[strained cells' levels (r2SCAN, without spin-orbit coupling)] ZnSb2 [Pna21], temperature: 600, bands: hse06, carriers: electrons, doping: 19: electrons' deformation potential = 1.6 eV
[strained cells' levels (r2SCAN, without spin-orbit coupling)] germanium(II) oxide [P2_12_12_1, no. 19]: electrons' deformation potential = 3.6 eV
[strained cells' levels (r2SCAN, without spin-orbit coupling)] NaLiAg6Ni2Pd2O12 [R3], temperature: 600, bands: hse06, carriers: electrons, doping: 19: electrons' deformation potential = 3.1 eV
[strained cells' levels (r2SCAN, without spin-orbit coupling)] Hf3Ni3Sb4 [I-43d], temperature: 300, bands: hse06, carriers: electrons, doping: 19: electrons' deformation potential = 0.8 eV
[strained cells' levels (r2SCAN, without spin-orbit coupling)] MgSb2Se2Te2 [R-3m, no. 166], temperature: 300, bands: hse06, carriers: electrons, doping: 19: electrons' deformation potential = 4.0 eV
[strained cells' levels (r2SCAN, without spin-orbit coupling)] GeSi2 [R-3, no. 148], temperature: 600, bands: hse06, carriers: electrons, doping: 21: electrons' deformation potential = 3.1 eV
[strained cells' levels (r2SCAN, without spin-orbit coupling)] CdGa4Sb4Se [R3m]: electrons' deformation potential = 6.5 eV
[strained cells' levels (r2SCAN, without spin-orbit coupling)] chalcopyrite MgSb2Sn, temperature: 600, bands: hse06, carriers: electrons, doping: 19: electrons' deformation potential = 4.4 eV
[strained cells' levels (r2SCAN, without spin-orbit coupling)] CaCl2-type platinum(IV) oxide, temperature: 600, bands: hse06, carriers: electrons, doping: 21: electrons' deformation potential = 6.8 eV
[strained cells' levels (r2SCAN, without spin-orbit coupling)] GeLi3Sb3Te7 [R3, no. 146], temperature: 600, bands: hse06, carriers: electrons, doping: 19: electrons' deformation potential = 2.0 eV
[strained cells' levels (r2SCAN, without spin-orbit coupling)] AsSbZn [P4_12_12, no. 92], temperature: 600, bands: hse06, carriers: electrons, doping: 19: electrons' deformation potential = 3.3 eV
[strained cells' levels (r2SCAN, without spin-orbit coupling)] AlAuTi [F-43m, no. 216], temperature: 300, bands: hse06, carriers: electrons, doping: 19: electrons' deformation potential = 0.5 eV
[strained cells' levels (r2SCAN, without spin-orbit coupling)] As2AuCuTe2 [P2_1/c, no. 14]: electrons' deformation potential = 2.0 eV
[strained cells' levels (r2SCAN, without spin-orbit coupling)] AsCuPYZn [P3m1, no. 156], temperature: 900, bands: hse06, carriers: electrons, doping: 19: electrons' deformation potential = 1.5 eV
[strained cells' levels (r2SCAN, without spin-orbit coupling)] mercuric sulfide [Pnma, no. 62], temperature: 600, bands: hse06, carriers: electrons, doping: 19: electrons' deformation potential = 2.2 eV
[strained cells' levels (r2SCAN, without spin-orbit coupling)] ordered Cd0.25Zn0.75Sb2 [C2, no. 5], temperature: 900, bands: hse06, carriers: electrons, doping: 19: electrons' deformation potential = 1.6 eV
[strained cells' levels (r2SCAN, without spin-orbit coupling)] BaBiMg2Sb [P3m1, no. 156], temperature: 300, bands: hse06, carriers: electrons, doping: 19: electrons' deformation potential = 2.4 eV
[strained cells' levels (r2SCAN, without spin-orbit coupling)] triberyllium diphosphide [I-42d, no. 122], temperature: 300, bands: hse06, carriers: electrons, doping: 19: electrons' deformation potential = 3.5 eV
[strained cells' levels (r2SCAN, without spin-orbit coupling)] Mo2NaO4 [P-1, no. 2], temperature: 900, bands: hse06, carriers: electrons, doping: 19: electrons' deformation potential = 1.7 eV
[strained cells' levels (r2SCAN, without spin-orbit coupling)] AgAuSe3Si [Cc, no. 9], temperature: 600, bands: hse06, carriers: electrons, doping: 19: electrons' deformation potential = 2.2 eV
[strained cells' levels (r2SCAN, without spin-orbit coupling)] Na2In2Bi2Sb5As [Pm]: electrons' deformation potential = 3.1 eV
[strained cells' levels (r2SCAN, without spin-orbit coupling)] Cu2CdSiTe4 [I-4], temperature: 600, bands: hse06, carriers: electrons, doping: 19: electrons' deformation potential = 3.8 eV
[strained cells' levels (r2SCAN, without spin-orbit coupling)] In2S3 [R-3c]: electrons' deformation potential = 7.7 eV
[strained cells' levels (r2SCAN, without spin-orbit coupling)] InSiTe3 [R-3, no. 148], temperature: 600, bands: hse06, carriers: electrons, doping: 19: electrons' deformation potential = 1.2 eV
[strained cells' levels (r2SCAN, without spin-orbit coupling)] SScSe [P-1, no. 2]: electrons' deformation potential = 5.3 eV
[strained cells' levels (r2SCAN, without spin-orbit coupling)] K2Na2Sn2Sb2IBr [R3m], temperature: 600, bands: hse06, carriers: electrons, doping: 19: electrons' deformation potential = 2.1 eV
[strained cells' levels (r2SCAN, without spin-orbit coupling)] GaO6Rh3 [R3, no. 146], temperature: 900, bands: hse06, carriers: electrons, doping: 19: electrons' deformation potential = 5.5 eV